compound & system & method & shortest Ir-N distance to the leaving ligand in the reactant [Å] & upper end of the range of Ir–N distances to the leaving ligand in the optimized reactant structure [Å] & total WMBO to the leaving ligand & sum of Bader atomic charges over the leaving ligand in the reactant [e] & electronic bond dissociation energy without fragment relaxation [kJ/mol] \\
\hline
gas-phase reaction Ir(iPr-fmd)3 → Ir(iPr-fmd)2 + iPr-fmd & iPr-fmd: N,N'-diisopropylformamidinato & PBE0-D3(BJ) & 2.076 & 2.094 & 0.92 & -0.44 & 524 \\